InSrAsO (P63mc, No. 186)
functional: r2SCAN meta-GGA
electron density-of-states effective mass: 0.16 m₀
effective density of states in the conduction band at 300 K: 1.5e+18 per cm³
energy difference between the first and second conduction bands: 0.41 eV
hole effective mass mp*: 0.56 m₀
hole DOS mass mdh: 1.3 m₀
valence band effective density of states Nv at 300 K: 3.6e+19 per cm³

TiOF2 (C2221)
functional: r2SCAN meta-GGA
electron density-of-states effective mass: 12 m₀
effective density of states in the conduction band at 300 K: 1e+21 per cm³
energy difference between the first and second conduction bands: 0.00 eV
hole effective mass mp*: 9.9 m₀
hole DOS mass mdh: 22 m₀
valence band effective density of states Nv at 300 K: 2.6e+21 per cm³